Q: What does r2SCAN+rVV10 give for GeCl4 on a Si(100)-(2×1) slab whose dimer atoms each carry one H (coverage 0.85 per nm², reacted: split into GeCl3 (on Si) and Cl (on Si), 1 Ge-Cl bond opened) (remark: not checked against measurements; other products may be lower)?
A: The reactive chemisorption energy, gas-phase reference (negative = exothermic) is -0.79 eV.

Task: estimate the RPBE-D3//r2SCAN+rVV10 result for MeCHO adsorbed on α-cristobalite SiO2(101) with 4.9 single silanols per nm² (coverage 0.61 per nm², reacted: C2H5O2 (with OH from the surface, on Si)) (remark: the same calculation in r2SCAN+rVV10 missed its lab check; other products may be lower).
Answer: reactive chemisorption energy, gas-phase reference (negative = exothermic) -0.56 eV